DFT results

Q: What does PBEsol on r2SCAN geometries give for Re_Ru in a-Ru70Ta30 (mean over sites) (remark: the same calculation in r2SCAN missed its lab check; a learned potential made the glass; sites were chosen for an easy hop of the host's atom)?
A: The activation energy of the vacancy hop relative to that of Ru itself (difference in barriers minus vacancy binding) is 0.02 eV.

Task: estimate the r²SCAN result for B_Ru in a-Ru50Zr50 (mean over sites) (remark: this method missed its lab check; a learned potential made the glass; only 1 site gave a value; sites were chosen for an easy hop of the host's atom).
Answer: activation energy of the vacancy hop relative to that of Ru itself (difference in barriers minus vacancy binding) 0.52 eV